calcium difluoride (Fm-3m, #225), decohesion between adjacent (110) planes, fluorite-type structure, with a stepped cut in a cell of 3.84 × 10.87 Å by HSE06 on r2SCAN geometries (remark: not checked against measurements) -> relaxed work of separation W_sep for the lowest-energy structure found with r2SCAN (both surfaces combined) 1.112 J/m^2